Simulation summary

We ran PBEsol+DMFT on Ti3Co2Au3 in P-62m (at 4 GPa) and found that its largest local d moment surviving at long times in the paramagnet is 0.125 Bohr magnetons, its maximum instantaneous local moment of a d shell is 1.629 Bohr magnetons and its ratio of the quasiparticle effective mass to the band mass is 1.211.
When trigonal Ni2Au in P-3m1 is calculated with PBEsol+DMFT, the largest local d moment surviving at long times in the paramagnet is 0.431 Bohr magnetons, the maximum instantaneous local moment of a d shell is 1.035 Bohr magnetons and the ratio of the quasiparticle effective mass to the band mass is 3.008.
We ran PBEsol+DMFT on orthorhombic Ti2NbCo3 in Amm2 and found that its largest local d moment surviving at long times in the paramagnet is 0.463 Bohr magnetons, its maximum instantaneous local moment of a d shell is 1.756 Bohr magnetons and its ratio of the quasiparticle effective mass to the band mass is 1.606.
We ran PBEsol+DMFT on trigonal VTi2Si2C5 in P3m1 (with the lattice vectors of NbTi2Si2C5) and found that its largest local d moment surviving at long times in the paramagnet is 0.429 Bohr magnetons, its maximum instantaneous local moment of a d shell is 1.724 Bohr magnetons and its ratio of the quasiparticle effective mass to the band mass is 1.235.
We ran PBEsol+DMFT on orthorhombic V4CdO10 in Amm2 ([001] axis strained uniaxially by -0.75%) and found that its largest local d moment surviving at long times in the paramagnet is 1.019 Bohr magnetons and its maximum instantaneous local moment of a d shell is 1.622 Bohr magnetons.
When L12 TiAl3 in Pm-3m ([110] axis strained uniaxially by -2%) is calculated with PBEsol+DMFT, the largest local d moment surviving at long times in the paramagnet is 0.167 Bohr magnetons, the maximum instantaneous local moment of a d shell is 1.656 Bohr magnetons and the ratio of the quasiparticle effective mass to the band mass is 1.131.
We ran PBEsol+DMFT on monoclinic Ba2Mo3O8 in C2/m and found that its largest local d moment surviving at long times in the paramagnet is 2.580 Bohr magnetons and its maximum instantaneous local moment of a d shell is 2.806 Bohr magnetons.
When hexagonal ZnNi5 in P6/mmm is calculated with PBEsol+DMFT, the largest local d moment surviving at long times in the paramagnet is 0.415 Bohr magnetons, the maximum instantaneous local moment of a d shell is 1.023 Bohr magnetons and the ratio of the quasiparticle effective mass to the band mass is 2.453.
We ran PBEsol+DMFT on tetragonal LaMn2Sn2 in I4/mmm (remark: not the ground state) and found that its largest local d moment surviving at long times in the paramagnet is 3.459 Bohr magnetons and its maximum instantaneous local moment of a d shell is 3.615 Bohr magnetons.
When hexagonal HfMnC in P-62m (-2.4% (0001) biaxial strain) is calculated with PBEsol+DMFT, the largest local d moment surviving at long times in the paramagnet is 0.386 Bohr magnetons, the maximum instantaneous local moment of a d shell is 1.853 Bohr magnetons and the ratio of the quasiparticle effective mass to the band mass is 1.387.
When WC-type NbN in P-6m2 (+3% shear strain between [11-20] and [1-100]) is calculated with PBEsol+DMFT, the largest local d moment surviving at long times in the paramagnet is 0.000 Bohr magnetons, the maximum instantaneous local moment of a d shell is 1.568 Bohr magnetons and the ratio of the quasiparticle effective mass to the band mass is 1.069.
We ran PBEsol+DMFT on trigonal HfTaNb in P3m1 and found that its largest local d moment surviving at long times in the paramagnet is 0.145 Bohr magnetons, its maximum instantaneous local moment of a d shell is 1.741 Bohr magnetons and its ratio of the quasiparticle effective mass to the band mass is 1.055.